Computed values

GGA-PBEsol gives HfMoB4 in Pmmm a density of states within about 0.2 eV of the Fermi level of 0.356 states/eV per atom.